DFT results

Formula; Symmetry; Functional; Result
CuZn2AlS4; I-42m; ensemble Monte Carlo (on r²SCAN's valleys corrected by HSE06); "relative decrease in electron velocity between the peak-velocity field and twice that field 25 %; maximum of the electron velocity–field curve 1.74 10⁷ cm/s; field strength at which the electron drift velocity rises to 90% of its maximum 55 kV/cm; electron mobility parallel to the electric field (Monte Carlo) 460 cm2/V·s; electric field at peak electron drift velocity 75 kV/cm; mean electron energy ⟨E⟩ (F = 100 kV/cm) 0.499 eV"
ZnBeSi₂As₄; I-4, No. 82; ensemble Monte Carlo (on r²SCAN's valleys corrected by HSE06); "relative decrease in electron velocity between the peak-velocity field and twice that field 11 %; maximum of the electron velocity–field curve 1.044 10⁷ cm/s; field strength at which the electron drift velocity rises to 90% of its maximum 51 kV/cm; electron mobility parallel to the electric field (Monte Carlo) 460 cm2/V·s; mean electron energy ⟨E⟩ (F = 100 kV/cm) 0.161 eV; transient electron drift velocity averaged over the initial 50 nm at 100 kV/cm 1.18 10⁷ cm/s"
defect chalcopyrite zinc gallium telluride; -; ensemble Monte Carlo (on r²SCAN's valleys corrected by HSE06); "relative decrease in electron velocity between the peak-velocity field and twice that field 14 %; maximum of the electron velocity–field curve 0.52 10⁷ cm/s; field strength at which the electron drift velocity rises to 90% of its maximum 43 kV/cm; electron mobility parallel to the electric field (Monte Carlo) 180 cm2/V·s; mean electron energy ⟨E⟩ (F = 100 kV/cm) 0.240 eV; transient electron drift velocity averaged over the initial 50 nm at 100 kV/cm 0.67 10⁷ cm/s"
Ca3GaN3; P63/m; ensemble Monte Carlo (on r²SCAN's valleys corrected by HSE06); "relative decrease in electron velocity between the peak-velocity field and twice that field 43 %; maximum of the electron velocity–field curve 2.19 10⁷ cm/s; field strength at which the electron drift velocity rises to 90% of its maximum 120 kV/cm; electron mobility parallel to the electric field (Monte Carlo) 450 cm2/V·s; electric field at peak electron drift velocity 170 kV/cm; mean electron energy ⟨E⟩ (F = 300 kV/cm) 0.612 eV"
Ga8As7P; F-43m; ensemble Monte Carlo (on r²SCAN's valleys corrected by HSE06); "relative decrease in electron velocity between the peak-velocity field and twice that field 27 %; maximum of the electron velocity–field curve 1.87 10⁷ cm/s; field strength at which the electron drift velocity rises to 90% of its maximum 3.1 kV/cm; electron mobility parallel to the electric field (Monte Carlo) 8300 cm2/V·s; electric field at peak electron drift velocity 4.3 kV/cm; mean electron energy ⟨E⟩ (F = 100 kV/cm) 0.687 eV"
Cu₂SiSe₃; Cc, No. 9; ensemble Monte Carlo (on r²SCAN's valleys corrected by HSE06); "relative decrease in electron velocity between the peak-velocity field and twice that field 28 %; maximum of the electron velocity–field curve 1.52 10⁷ cm/s; field strength at which the electron drift velocity rises to 90% of its maximum 9.9 kV/cm; electron mobility parallel to the electric field (Monte Carlo) 1900 cm2/V·s; electric field at peak electron drift velocity 14 kV/cm; mean electron energy ⟨E⟩ (F = 100 kV/cm) 0.421 eV"
BeGeAs₂; I-42d, No. 122; ensemble Monte Carlo (on r²SCAN's valleys corrected by HSE06); "relative decrease in electron velocity between the peak-velocity field and twice that field 8 %; maximum of the electron velocity–field curve 0.78 10⁷ cm/s; field strength at which the electron drift velocity rises to 90% of its maximum 23 kV/cm; electron mobility parallel to the electric field (Monte Carlo) 640 cm2/V·s; mean electron energy ⟨E⟩ (F = 100 kV/cm) 0.285 eV; transient electron drift velocity averaged over the initial 50 nm at 100 kV/cm 1.08 10⁷ cm/s"
sulvanite-type copper vanadium selenide; -; ensemble Monte Carlo (on r²SCAN's valleys corrected by HSE06); "relative decrease in electron velocity between the peak-velocity field and twice that field 6 %; maximum of the electron velocity–field curve 0.18 10⁷ cm/s; field strength at which the electron drift velocity rises to 90% of its maximum 140 kV/cm; electron mobility parallel to the electric field (Monte Carlo) 22 cm2/V·s; mean electron energy ⟨E⟩ (F = 100 kV/cm) 0.062 eV; transient electron drift velocity averaged over the initial 50 nm at 100 kV/cm 0.14 10⁷ cm/s"